First-principles data

DFT-PBE run on Cu4FeS12 (P2/m) finished: theoretical band gap = 0.0 eV
DFT (r2SCAN) run on wolframite-type gallium orthotantalate finished: density = 8.22 g/cm³, energy above competing phases = -15 meV/atom, cohesive energy = 6.38 eV/atom
DFT (r2SCAN) run on Os2Al3 (I4/mmm) finished: density = 11.21 g/cm³, energy above competing phases = 12 meV/atom, cohesive energy = 5.96 eV/atom, states at Fermi level = 0.29 per eV per atom
r²SCAN+U run on Mn2CrTiO6 (P1) finished: volume = 10 Å³ per atom
r²SCAN+D4 run on LiGaAsCl7 (P63mc) finished: density = 2.37 g/cm³, energy above competing phases = 44 meV/atom
HSEsol run on BaHfTe3 (Pnma) finished: net magnetic moment = 0.0 μB per atom
DFT-PBE run on Li2Ni5Ga (I4/mmm) finished: shear modulus = 54 GPa, Young's modulus = 141 GPa
r²SCAN+U run on CrWO3F3 (R3) finished: bulk modulus = 33 GPa
DFT-PBE run on HfCu (Pm-3m) finished: formation energy = -0.1 eV per atom
a learned potential (on structures that it relaxed and DFT didn't) run on sodium tetrathioantimonate (I-42m), ion: Na, by: vacancy, directions: 1 finished: migration barrier for Na by vacancies, by a learned potential = 0.05 eV
DFT (r2SCAN) run on Cs3LiF4 (C2/m) finished: volume = 22 Å³ per atom
DFT-PBE run on Ruddlesden–Popper Sr3V2O7 (I4/mmm) finished: volume = 13 Å³ per atom
r²SCAN+U run on Li3Mn2(PO4)3 (Cc) finished: density = 3.20 g/cm³, energy above competing phases = 31 meV/atom
DFT (r2SCAN) run on LaPt5Ge (R-3m) finished: density = 15.62 g/cm³, cohesive energy = 5.90 eV/atom, states at Fermi level = 0.698 per eV per atom
DFT (r2SCAN) run on Sr3Al2P4 (C2/c) finished: theoretical band gap = 1.6 eV
r²SCAN+U run on Na3VNF5 (P1) finished: net magnetic moment = 0.0 μB per atom
a learned potential (on structures that it relaxed and DFT didn't) run on Ti2Ge3O10 (Cm), ion: Li, by: interstitial, directions: 1 finished: migration barrier for interstitial Li, by a learned potential = 0.12 eV
r²SCAN+U run on Li6Ni13Si6O32 (C2/m) finished: states at Fermi level = 0.28 per eV per atom
r²SCAN+rVV10 run on (PH4)(PO2F2) (Cmme) finished: volume = 10 Å³ per atom
DFT (r2SCAN) run on Nb2AuC (P63/mmc) finished: volume = 15 Å³ per atom
r²SCAN+U+rVV10 run on Cr(OH)F2·H2O (P21) finished: net magnetic moment = 0.0 μB per atom
DFT-PBE run on lacunar spinel GaV4Se8 (F-43m) finished: formation energy = -0.7 eV per atom
DFT (r2SCAN) run on CsNaCdO2 (C2/m) finished: theoretical band gap = 1.6 eV
r²SCAN+rVV10 run on Hf5Sn2Se12 (R-3m) finished: theoretical band gap = 0.6 eV